DFT results

Calculations on a Ti atom (bonded to 4 Br, and to O of the surface) of intact adsorbed TiBr4 on Si(100)-(2×1), with one OH and one H on each dimer, and every OH on the same side of the row (coverage 0.85 per nm²) with PBEsol ΔSCF on r2SCAN+rVV10 geometries (remark: not checked against measurements; the surface is metastable, as it has a lower form; less sure, as electrons probably drifted into a level that the hole pulls down; less sure for a transition metal in a compound) yield a XPS chemical shift of Ti 2p3/2 vs. Ti bonded to 4 Br in TiBr₄(g) of -2.72 eV.
Calculations on a Ti atom (in Cl3Ti; bonded to 3 Cl, and to O of the surface) of the adsorbed product of the step O-H* + TiCl4 → O-TiCl3* + HCl on Ge(100)-(2×1) slab with one OH at the same end of every dimer in a row and one H at the opposite end (coverage = 0.78/nm2) with PBEsol ΔSCF on r2SCAN+rVV10 geometries (remark: not checked against measurements; the product may have lower forms; less sure, as electrons probably drifted into a level that the hole pulls down; less sure for a transition metal in a compound) yield a XPS chemical shift of Ti 2p3/2 vs. Ti bonded to 4 Cl in TiCl₄(g) of -3.12 eV.
Calculations on a surface Ti atom (bonded to 5 O, and to O of the adsorbate; 1.5 Å below the adsorbate-free surface's top heavy atom) beside the adsorbed product of the step O-Ti(OEt)3* + H2O → O-Ti(OH)(OEt)2* + EtOH (earlier: Ti(OEt)4 monomer binds at O-H and loses OEt as EtOH) on anatase TiO₂(001) hydroxylated to 4.7 terminal OH groups/nm² (coverage = 0.78/nm2) with r2SCAN ΔSCF on r2SCAN+rVV10 geometries (remark: its lab check passed, but had no case like this; the real surface's full reconstruction is left out; the product may have lower forms; less sure for a transition metal in a compound) yield a binding energy offset of the titanium 2p3/2 photoemission peak from the substrate's own peak of -0.14 eV, an initial-state contribution to the Ti 2p3/2 core-level shift relative to the substrate peak of -0.21 eV and a Ti 2p3/2 final-state shift vs. the substrate line of 0.07 eV.
With PBEsol ΔSCF on r2SCAN+rVV10 geometries, we obtain for a surface Ti atom (bonded to 5 N, and to Cl of the adsorbate; level with the adsorbate-free surface's top heavy atom; one of 5 alike) beside reacted WCl6 (split into Cl4W (on N and Ti) and 2 × Cl (on Ti)) on bare TiN (100) substrate (coverage = 0.86/nm2) (remark: its lab check passed, but had no case like this; other products may be lower) a binding energy offset of the titanium 2p3/2 photoemission peak from the substrate's own peak of 0.22 eV.
Calculations on a Ti atom (in C6H18N3Ti; bonded to 3 N, and to As of the surface) of the adsorbed product of the step Ti(NMe2)4 → Ti(NMe2)3* + NMe2* on bare GaAs(110) (coverage 0.74 per nm²) with r2SCAN ΔSCF on r2SCAN+rVV10 geometries (remark: not checked against measurements; the product may have lower forms; less sure, as electrons probably drifted into a level that the hole pulls down; less sure for a transition metal in a compound) yield a core-level Ti 2p3/2 binding-energy shift (relative to Ti bonded to 4 N in gaseous Ti(NMe2)4) of 0.12 eV and a final-state (screening) part of the Ti 2p3/2 shift (relative to Ti bonded to 4 N in gaseous Ti(NMe2)4) of -2.30 eV.
With r2SCAN ΔSCF on r2SCAN+rVV10 geometries, we obtain for a surface Ti atom (bonded to 8 Si, and to Cl and P of the adsorbate; 0.1 Å above the adsorbate-free surface's top heavy atom) beside reacted PCl3 (split into P (on Si and Ti) and 3 × Cl (on Ti)) on clean (001) face of TiSi₂ in the C54 structure (coverage = 0.64/nm2) (remark: its lab check passed, but had no case like this; the thin slab distorts; the surface is metastable, as it has a lower form; other products may be lower) a binding energy offset of the titanium 2p3/2 photoemission peak from the substrate's own peak of 0.97 eV, an initial-state contribution to the Ti 2p3/2 core-level shift relative to the substrate peak of 1.33 eV and a Ti 2p3/2 final-state shift vs. the substrate line of -0.36 eV.